r²SCAN predicts that ordered Sn0.5Si0.5O2 [F-43m, cubic] has a volume per atom of 22.2 A^3/atom.
r²SCAN+D3(BJ) gives a nanosheet of ordered InSe0.5S0.5 (remark: doubtful) an electron affinity (EA) of 4.37 eV.
PBE gives GaSc3C [Pm-3m, cubic] a formation energy from the elements of -0.71 eV/atom.
MACE-MPA-0 (machine-learned potential) predicts that orthorhombic Mo2C (ε_biax = +3% in the (001) plane) has an elastic strain energy of 30.65 meV per atom and an average in-plane stress (σ_xx + σ_yy)/2 (tensile > 0) of 12.65 GPa.
PBEsol predicts that InNa2ClBr2 [P3m1, trigonal] has a calculated direct band gap of 2.844 eV.
PBE gives Al10MoNb [R-3, rhombohedral] (-2% axial strain in the [0001] direction) a calculated band-gap energy of 0.00 eV.
SevenNet-0+D3(BJ) (machine-learned potential) gives Li3Cl2F [I4/mmm, tetragonal] a minimum optical phonon frequency ω_min at the Γ point (imaginary modes negative) of -222.3 cm^-1.
r²SCAN+rVV10 predicts that K2SbNbO6 [Pm, monoclinic] ([100], [010] shear strain component = +4.5%) (remark: doubtful) has a harmonic mean of the directional hole effective masses of 1.266 m₀.